First-principles data

monoclinic Cr<sub>2</sub>MoRh<sub>6</sub>Pt<sub>3</sub> [C2/m]; SevenNet-0 (machine-learned potential); formation enthalpy -0.25 eV atom⁻¹
orthorhombic Cu<sub>2</sub>In<sub>4</sub>SbAsTe<sub>4</sub> [C222]; LDA; formation enthalpy -0.21 eV atom⁻¹
rhombohedral RbYSTe [R3m]; vdW-DF-cx; formation enthalpy -1.70 eV atom⁻¹
orthorhombic In<sub>3</sub>Ga<sub>2</sub>N<sub>5</sub> [Imm2]; PBEsol; formation enthalpy -0.19 eV atom⁻¹
hexagonal YPdAl [P-62m]; HSE06; formation enthalpy -1.01 eV atom⁻¹
tetragonal MoNi<sub>2</sub>Zn [P4/mmm]; rMS-RPBEl; formation enthalpy -0.13 eV atom⁻¹
monoclinic LiAuP<sub>2</sub> [Cm]; AM05; formation enthalpy -0.31 eV atom⁻¹
tetragonal CaIr<sub>2</sub>SiGe [I4mm]; r2SCAN; formation enthalpy -0.88 eV atom⁻¹